formula; case; functional; remark; log10 of the permeation coefficient in mol/(m·s·Pa) (low-pressure limit, 25 °C, median of 5 cells); log10 of the permeation coefficient in mol/(m·s·Pa) (low-pressure limit, 200 °C, median of 5 cells); log10 of the permeation coefficient in mol/(m·s·Pa) (low-pressure limit, 400 °C, median of 5 cells)
GeO2 (amorphous); one triplet O2 molecule; transition-state theory on PBE0-D3(BJ) on r2SCAN+rVV10 geometries; "not checked against measurements; a learned potential made the glass; the search can miss sites where the gas takes an electron or reacts; uncertain by an order of magnitude or more; a real film may be far more permeable; in some cells the barrier is only a lower bound for its path"; -26.6; -22.4; -20.2